Ag₂ZnSiTe₂Se₂ (space group C2, No. 5); r2SCAN+rVV10; D_calc: 5.68 g cm⁻³; E_compound − E_competing phases: 73 meV per atom; cohesion energy: 3.19 eV atom⁻¹